We ran SevenNet-l3i5 (machine-learned potential) on Li6AsO5Cl (F-43m) (+2.25% biaxial strain in the (001) plane, other dimensions held) and found that its strain energy per atom is 4.660 meV atom⁻¹ and its average in-plane stress (σxx + σyy)/2 (tensile > 0) is 2.654 GPa.

We ran GGA-PBEsol on Li2ZrF6 (P-31m) (+1% biaxial strain in the (0001) plane, other dimensions held) and found that its strain energy per atom is 0.812 meV atom⁻¹ and its average in-plane stress (σxx + σyy)/2 (tensile > 0) is 1.192 GPa.

When Ir2LiNaO4 (P2/m, No. 10) (-1.2% biaxial strain in the (010) plane) is calculated with GGA-PBE, the strain energy per atom is 2.399 meV atom⁻¹, the average in-plane stress (σxx + σyy)/2 (tensile > 0) is -2.789 GPa and the harmonic mean of the directional hole effective masses is 2.668 m0.

We ran MACE-MPA-0 (machine-learned potential) on KO3Br (R3m, No. 160) (+3% shear strain between [0001] and [11-20]) and found that its strain energy per atom is 0.510 meV atom⁻¹ and its shearing stress (τ) is 0.281 GPa.

When Pt2NiCu9 (P4/mmm) (-3% biaxial strain in the (110) plane, other dimensions held) is calculated with SevenNet-0 (machine-learned potential), the strain energy per atom is 28.72 meV atom⁻¹ and the average in-plane stress (σxx + σyy)/2 (tensile > 0) is -13.52 GPa.

We ran PET-MAD-S 1.6 (machine-learned potential) on Ti2C (Fd-3m) (+1.6% biaxial strain in the (110) plane, other dimensions held) and found that its strain energy per atom is 7.544 meV atom⁻¹ and its average in-plane stress (σxx + σyy)/2 (tensile > 0) is 5.382 GPa.

We ran DFT-LDA on CuAu-ordered Ga2AsSb (P-4m2) (-1.2% biaxial strain in the (001) plane) and found that its strain energy per atom is 2.356 meV atom⁻¹ and its average in-plane stress (σxx + σyy)/2 (tensile > 0) is -1.291 GPa.

We ran Tersoff (force field) on Ge7Si9 (Pm) (-2.4% biaxial strain in the (010) plane) and found that its strain energy per atom is 15.20 meV atom⁻¹ and its average in-plane stress (σxx + σyy)/2 (tensile > 0) is -4.983 GPa.

When MgO (P42/mnm) (+1% uniaxial strain along [001]) is calculated with SevenNet-l3i5+D3(BJ) (machine-learned potential), the strain energy per atom is 0.412 meV atom⁻¹ and the longitudinal stress in uniaxial tension (+) or compression (−) is 1.058 GPa.

When In6GaTe6Se (R3m) (+1% biaxial strain in the (0001) plane) is calculated with GGA-PBEsol (remark: doubtful), the strain energy per atom is 1.140 meV atom⁻¹.

We ran PET-OMat-S+D3(BJ) (machine-learned potential) on MgSiN2 (R3m, No. 160) (+1.5% biaxial strain in the (0001) plane) and found that its strain energy per atom is 5.808 meV atom⁻¹ and its average in-plane stress (σxx + σyy)/2 (tensile > 0) is 5.585 GPa.

When ordered Hf0.5Ti0.5B2 (P6/mmm, No. 191) (+1.2% uniaxial strain along [0001]) is calculated with MACE-MPA-0 (machine-learned potential), the strain energy per atom is 1.924 meV atom⁻¹ and the longitudinal stress in uniaxial tension (+) or compression (−) is 5.472 GPa.

When Al2GaB2As5 (Imm2, No. 44) (-3% uniaxial strain along [100], other dimensions held) is calculated with GGA-PBEsol, the strain energy per atom is 9.624 meV atom⁻¹ and the longitudinal stress in uniaxial tension (+) or compression (−) is -5.647 GPa.

When a sheet of NbMoSe2Te2 (-3% biaxial strain in its plane) is calculated with MACE-MPA-0 (machine-learned potential), the strain energy per atom is 16.91 meV atom⁻¹ and the average in-plane stress σ2D (+ tensile, − compressive) is -2.680 N/m.

When a sheet of GeBiSbS4 (+0.5% biaxial strain in its plane) is calculated with GGA-PBEsol, the strain energy per atom is 0.287 meV atom⁻¹ and the average in-plane stress σ2D (+ tensile, − compressive) is 0.686 N/m.

We ran MEAM (force field) on rock salt NbC (+0.75% biaxial strain in the (001) plane) and found that its strain energy per atom is 2.356 meV atom⁻¹ and its average in-plane stress (σxx + σyy)/2 (tensile > 0) is 4.181 GPa.